Simulation summary

HfO2 in the tetragonal P42/nmc structure with Sc replacing 3.12% of the cations and H replacing 1.56% of the anions, σ = 0, single SQS configuration, Hf31ScO63H by r2SCAN+rVV10 => effective CN of H 2.4, mean interatomic distance from H to its bonded neighbors 2.093 angstrom